Simulation summary

formula & symmetry & functional & density of states within about 0.4 eV of the Fermi level [states/eV per atom] & shear modulus (Hill average) [GPa] & Young's modulus (Hill average) [GPa] & Poisson's ratio (Hill average) & expt. \\
\hline
monoclinic arsenic & C2/m & r2SCAN+D3(BJ) & 0.115 & 29.50 & 71.95 & 0.219 & As (R-3m): Young's modulus 75.8 GPa \\